Relaxed structures from a DFT study of the reaction GeH4(g) + H* → GeH3* + H2(g) (exchange with a surface group; the molecule's Ge atom gives one of its own H atoms to the leaving group, and takes the surface's) at a surface N atom on H-covered GaN(000-1)

They can include metastable forms and reference structures, such as a clean host or a free molecule. Learned potentials proposed many of the starting structures, and made any amorphous part.

A slab (Ga48GeH31N51), relaxed in r2SCAN+rVV10 with the first 45 atoms held:
131
Lattice="11.0051 0 0 -5.5026 9.5307 0 0 0 30" pbc="T T F"
H 0.884 0.057 6
H 2.359 0.795 6
H 7.762 2.325 6
H 6.386 3.234 6
H 7.861 3.972 6
H 2.26 5.502 6
H 0.884 6.411 6
H 2.359 7.149 6
H -3.243 8.679 6
N 1.834 0 6.337
N 7.337 3.177 6.337
N 1.834 6.354 6.337
H 7.337 0 6.707
H -0.917 1.588 6.707
H 4.586 1.588 6.707
H 1.834 3.177 6.707
H -0.917 4.765 6.707
H 4.585 4.765 6.707
H -3.668 6.354 6.707
H -0.917 7.942 6.707
H 4.585 7.942 6.707
Ga 1.834 0 8.277
Ga 7.337 0 8.277
Ga -0.917 1.588 8.277
Ga 4.586 1.588 8.277
Ga 1.834 3.177 8.277
Ga 7.337 3.177 8.277
Ga -0.917 4.765 8.277
Ga 4.585 4.765 8.277
Ga -3.668 6.354 8.277
Ga 1.834 6.354 8.277
Ga -0.917 7.942 8.277
Ga 4.585 7.942 8.277
N 3.668 0 8.915
N 9.171 0 8.915
N 0.917 1.588 8.915
N 6.42 1.588 8.915
N -1.834 3.177 8.915
N 3.668 3.177 8.915
N 0.917 4.765 8.915
N 6.42 4.765 8.915
N -1.834 6.354 8.915
N 3.668 6.354 8.915
N -4.585 7.942 8.915
N 0.917 7.942 8.915
Ga 9.171 0 10.849
Ga 3.668 3.177 10.849
Ga -1.834 6.354 10.849
Ga 3.663 0 10.863
Ga 0.919 1.584 10.863
Ga 6.422 1.593 10.863
Ga 9.166 3.177 10.863
Ga 0.919 4.77 10.863
Ga 6.422 4.761 10.863
Ga 3.664 6.354 10.863
Ga -4.583 7.947 10.863
Ga 0.919 7.938 10.863
N 1.834 0 11.517
N 7.337 0 11.503
N -0.917 1.589 11.503
N 4.586 1.588 11.503
N 1.834 3.177 11.503
N 7.337 3.177 11.517
N -0.917 4.765 11.503
N 4.586 4.766 11.503
N -3.669 6.354 11.503
N 1.834 6.354 11.516
N -0.917 7.943 11.503
N 4.586 7.942 11.503
Ga 7.327 0.001 13.442
Ga -0.912 1.598 13.444
Ga 4.591 1.58 13.444
Ga 1.824 3.176 13.443
Ga -0.913 4.757 13.443
Ga 4.591 4.773 13.443
Ga 7.326 6.354 13.444
Ga 4.591 7.935 13.443
Ga -0.913 7.951 13.442
Ga 1.834 0 13.467
Ga 7.337 3.177 13.467
Ga 1.834 6.354 13.464
N 3.676 0 14.101
N 9.171 0 14.095
N 0.913 1.596 14.101
N 6.416 1.582 14.101
N -1.826 3.177 14.101
N 3.668 3.177 14.095
N 0.913 4.758 14.098
N 6.416 4.773 14.101
N -1.834 6.354 14.095
N 3.677 6.354 14.098
N 0.913 7.95 14.098
N 6.416 7.936 14.101
Ga 9.171 0.001 16.012
Ga 3.668 3.177 16.011
Ga -1.835 6.354 16.011
Ga 3.597 6.354 16.05
Ga 0.953 7.881 16.049
Ga 3.593 0.001 16.056
Ga 0.954 1.523 16.057
Ga 6.457 1.654 16.056
Ga 9.095 3.177 16.057
Ga 6.458 4.7 16.056
Ga 0.952 4.827 16.05
Ga -4.547 8.008 16.056
N 7.334 -0.001 16.638
N -0.916 1.591 16.639
N 4.586 1.587 16.639
N 1.832 3.178 16.639
N -0.915 4.764 16.639
N 4.586 4.768 16.638
N 7.335 6.354 16.639
N -0.915 7.944 16.638
N 4.586 7.94 16.638
N 1.834 0 16.693
N 7.337 3.177 16.694
N 1.834 6.354 16.683
H 4.576 1.605 17.658
H 10.079 1.573 17.659
H 1.85 3.178 17.658
H -0.924 4.78 17.658
H 4.577 4.753 17.658
H -3.65 6.354 17.659
H -0.923 7.929 17.657
H 4.577 7.955 17.658
H 1.848 9.529 17.658
H 1.143 5.128 19.336
H 3.303 6.415 19.29
H 1.106 7.641 19.267
Ge 1.853 6.407 19.747
H 1.86 6.45 21.284

A slab (Ga48GeH31N51), relaxed in r2SCAN+rVV10 with the first 45 atoms held:
131
Lattice="11.0051 0 0 -5.5026 9.5307 0 0 0 30" pbc="T T F"
H 0.884 0.057 6
H 2.359 0.795 6
H 7.762 2.325 6
H 6.386 3.234 6
H 7.861 3.972 6
H 2.26 5.502 6
H 0.884 6.411 6
H 2.359 7.149 6
H -3.243 8.679 6
N 1.834 0 6.337
N 7.337 3.177 6.337
N 1.834 6.354 6.337
H 7.337 0 6.707
H -0.917 1.588 6.707
H 4.586 1.588 6.707
H 1.834 3.177 6.707
H -0.917 4.765 6.707
H 4.585 4.765 6.707
H -3.668 6.354 6.707
H -0.917 7.942 6.707
H 4.585 7.942 6.707
Ga 1.834 0 8.277
Ga 7.337 0 8.277
Ga -0.917 1.588 8.277
Ga 4.586 1.588 8.277
Ga 1.834 3.177 8.277
Ga 7.337 3.177 8.277
Ga -0.917 4.765 8.277
Ga 4.585 4.765 8.277
Ga -3.668 6.354 8.277
Ga 1.834 6.354 8.277
Ga -0.917 7.942 8.277
Ga 4.585 7.942 8.277
N 3.668 0 8.915
N 9.171 0 8.915
N 0.917 1.588 8.915
N 6.42 1.588 8.915
N -1.834 3.177 8.915
N 3.668 3.177 8.915
N 0.917 4.765 8.915
N 6.42 4.765 8.915
N -1.834 6.354 8.915
N 3.668 6.354 8.915
N -4.585 7.942 8.915
N 0.917 7.942 8.915
Ga 9.171 0 10.849
Ga 3.668 3.177 10.849
Ga -1.834 6.354 10.849
Ga 3.664 0 10.863
Ga 0.92 1.584 10.863
Ga 6.422 1.593 10.863
Ga 9.166 3.177 10.863
Ga 0.92 4.769 10.863
Ga 6.422 4.761 10.863
Ga 3.664 6.354 10.863
Ga -4.583 7.946 10.863
Ga 0.92 7.938 10.863
N 1.834 0 11.516
N 7.337 0 11.502
N -0.917 1.589 11.502
N 4.586 1.588 11.503
N 1.834 3.177 11.503
N 7.337 3.177 11.516
N -0.917 4.765 11.502
N 4.586 4.765 11.503
N -3.669 6.354 11.503
N 1.834 6.354 11.516
N -0.917 7.942 11.502
N 4.586 7.942 11.503
Ga 7.327 0 13.442
Ga -0.912 1.597 13.443
Ga 4.59 1.579 13.443
Ga 1.824 3.176 13.443
Ga -0.912 4.757 13.442
Ga 4.591 4.774 13.443
Ga 7.326 6.354 13.443
Ga 4.591 7.933 13.443
Ga -0.912 7.951 13.443
Ga 1.834 0 13.465
Ga 7.337 3.177 13.465
Ga 1.834 6.354 13.465
N 3.676 -0.001 14.099
N 9.171 0 14.094
N 0.913 1.594 14.099
N 6.417 1.582 14.097
N -1.826 3.177 14.099
N 3.668 3.177 14.094
N 0.913 4.759 14.098
N 6.416 4.772 14.1
N -1.834 6.354 14.093
N 3.676 6.354 14.1
N 0.913 7.949 14.1
N 6.416 7.935 14.101
Ga 9.171 -0.001 16.009
Ga 3.668 3.177 16.01
Ga -1.835 6.353 16.009
Ga 3.593 -0.001 16.054
Ga 0.955 1.523 16.055
Ga 6.459 1.654 16.052
Ga 9.095 3.177 16.054
Ga 6.457 4.699 16.056
Ga 0.954 4.832 16.052
Ga 3.593 6.353 16.056
Ga 0.955 7.877 16.055
Ga -4.548 8.007 16.056
N 7.335 0 16.636
N -0.916 1.59 16.637
N 4.588 1.585 16.63
N 1.83 3.178 16.631
N -0.916 4.763 16.636
N 4.587 4.767 16.638
N 7.335 6.353 16.638
N -0.916 7.944 16.637
N 4.586 7.94 16.637
N 1.834 0 16.696
N 7.337 3.176 16.694
N 1.834 6.353 16.694
H 4.588 1.597 17.649
H 1.846 3.182 17.65
H 7.355 0.002 17.656
H 10.078 1.572 17.656
H 4.575 4.749 17.657
H -0.925 4.781 17.656
H -3.65 6.353 17.657
H -0.926 7.926 17.656
H 4.575 7.958 17.657
H 2.677 1.661 19.49
H 3.047 4.112 19.651
H 4.971 2.561 19.809
Ge 3.502 2.75 20.165
H 3.327 2.689 21.674

A slab (Ga48GeH29N51), relaxed in r2SCAN+rVV10 with the first 45 atoms held:
129
Lattice="11.0051 0 0 -5.5026 9.5307 0 0 0 30" pbc="T T F"
H 0.884 0.057 6
H 2.359 0.795 6
H 7.762 2.325 6
H 6.386 3.234 6
H 7.861 3.972 6
H 2.26 5.502 6
H 0.884 6.411 6
H 2.359 7.149 6
H -3.243 8.679 6
N 1.834 0 6.337
N 7.337 3.177 6.337
N 1.834 6.354 6.337
H 7.337 0 6.707
H -0.917 1.588 6.707
H 4.586 1.588 6.707
H 1.834 3.177 6.707
H -0.917 4.765 6.707
H 4.585 4.765 6.707
H -3.668 6.354 6.707
H -0.917 7.942 6.707
H 4.585 7.942 6.707
Ga 1.834 0 8.277
Ga 7.337 0 8.277
Ga -0.917 1.588 8.277
Ga 4.586 1.588 8.277
Ga 1.834 3.177 8.277
Ga 7.337 3.177 8.277
Ga -0.917 4.765 8.277
Ga 4.585 4.765 8.277
Ga -3.668 6.354 8.277
Ga 1.834 6.354 8.277
Ga -0.917 7.942 8.277
Ga 4.585 7.942 8.277
N 3.668 0 8.915
N 9.171 0 8.915
N 0.917 1.588 8.915
N 6.42 1.588 8.915
N -1.834 3.177 8.915
N 3.668 3.177 8.915
N 0.917 4.765 8.915
N 6.42 4.765 8.915
N -1.834 6.354 8.915
N 3.668 6.354 8.915
N -4.585 7.942 8.915
N 0.917 7.942 8.915
Ga 9.171 0 10.849
Ga 3.669 3.177 10.849
Ga -1.834 6.354 10.849
Ga 3.663 0 10.863
Ga 0.92 1.584 10.863
Ga 6.422 1.593 10.863
Ga 9.166 3.177 10.863
Ga 0.92 4.77 10.863
Ga 6.422 4.761 10.863
Ga 3.663 6.353 10.863
Ga -4.583 7.947 10.863
Ga 0.92 7.938 10.863
N 1.834 0 11.517
N 7.337 0 11.502
N -0.917 1.589 11.503
N 4.585 1.589 11.504
N 1.834 3.177 11.502
N 7.337 3.177 11.515
N -0.917 4.765 11.503
N 4.585 4.765 11.504
N -3.669 6.354 11.502
N 1.834 6.353 11.517
N -0.917 7.943 11.502
N 4.586 7.942 11.502
Ga 7.327 0 13.442
Ga -0.913 1.598 13.443
Ga 4.591 1.579 13.444
Ga 1.825 3.177 13.442
Ga -0.913 4.756 13.443
Ga 4.591 4.775 13.444
Ga 7.327 6.354 13.443
Ga 4.591 7.933 13.442
Ga -0.912 7.951 13.442
Ga 1.835 0 13.467
Ga 7.337 3.177 13.465
Ga 1.835 6.354 13.468
N 3.677 0 14.1
N 9.171 0 14.093
N 0.914 1.598 14.101
N 6.416 1.582 14.098
N -1.827 3.177 14.099
N 3.666 3.177 14.097
N 0.914 4.755 14.101
N 6.416 4.772 14.099
N -1.834 6.354 14.093
N 3.677 6.354 14.1
N 0.913 7.949 14.098
N 6.416 7.935 14.099
Ga 9.172 0 16.009
Ga 3.664 3.177 16.012
Ga -1.833 6.353 16.009
Ga 3.594 0 16.056
Ga 0.956 1.529 16.053
Ga 6.458 1.654 16.054
Ga 9.095 3.177 16.054
Ga 6.458 4.7 16.054
Ga 0.956 4.825 16.053
Ga 3.594 6.354 16.056
Ga 0.954 7.877 16.053
Ga -4.548 8.008 16.054
N 7.335 -0.001 16.635
N -0.915 1.591 16.633
N 4.588 1.587 16.634
N -0.915 4.763 16.635
N 4.587 4.767 16.636
N 7.335 6.354 16.637
N -0.916 7.944 16.638
N 4.586 7.94 16.638
N 1.833 0.003 16.687
N 1.837 3.176 16.709
N 7.337 3.177 16.691
N 1.833 6.352 16.686
H 7.355 0 17.655
H 4.58 1.603 17.654
H 10.078 1.578 17.652
H -0.929 4.776 17.655
H 4.58 4.752 17.655
H -3.65 6.354 17.656
H -0.925 7.926 17.657
H 4.577 7.959 17.657
Ge 1.869 3.173 18.576
H 2.642 1.958 19.083
H 0.429 3.1 19.095
H 2.518 4.459 19.084
